rev-vdW-DF2 gives the band of the Hf-O stretch of O bonded to two Hf and Ru (mixed with the antisymmetric Hf-O stretch of O bonded to three Hf and Ru; Ru-O stretch of O bonded to two Hf and Ru; the higher in wavenumber of 2 such; one mode per cell) at the reacting site after the step O-H* + RuCp2 → O-Ru(C5H5)* + CpH on hydroxylated m-HfO2(-111) with 2.3 terminal and 2.3 bridging OH groups per nm² (1.3 nm² cell) (remark: not checked against measurements; the product may have lower forms; less sure, as it couples to atoms that were held) an infrared intensity I⊥ (per cell, field perpendicular to the surface plane) of 30 km/mol.